DFT results

When hexagonal hafnium nickel antimonide (HfNi2Sb) (P6_3/mmc, No. 194) (+1.5% biaxial strain in the (11-20) plane) is calculated with DFT (PBE), the mean density of states in a window of roughly ±0.2 eV centred on E_F is 0.679 states/eV per atom, the strain energy is 4.127 meV atom⁻¹ and the half-trace of the in-plane stress tensor (compression negative) is 2.743 GPa.